DFT results

[RPBE//r2SCAN+rVV10] H/Si(111) surface, H-covered everywhere but the reaction site, reaction NH3(g) → NH2* + H* (dissociative adsorption) at two neighbouring top atoms (bare Si and bare Si), 1.15 nm² surface cell (remark: not checked against measurements): ΔE_ads before reaction (negative if bound) = -1.07 eV, reaction energy with the separated reactants as the zero of energy, to the product = -2.09 eV